Simulation summary

We ran vdW-DF3-opt1 on intermetallic Ir₆Rh₆Ti₃Al (space group #42) (remark: doubtful: it includes the strain energy of another functional's geometry) and found that its energy of mixing from Ir3Rh3Al2 and Ir3Rh3Ti2 in the Pmmm structure is -6.084 meV/atom.